Computed values

With r2SCAN meta-GGA, we obtain for Al(SeO4)F in C2/c (at 300 K) a frequency ω at which the normalized cumulative κ_L of 100 nm grains reaches 50% of 105 1/cm and a frequency ω at which the normalized cumulative κ_L of 100 nm grains reaches 90% of 361 1/cm.

Calculations on orthorhombic GaInS3 in Cmc21 (at 600 K) with r²SCAN+rVV10 yield a frequency ω at which the normalized cumulative κ_L of 100 nm grains reaches 50% of 43 1/cm and a frequency ω at which the normalized cumulative κ_L of 100 nm grains reaches 90% of 117 1/cm.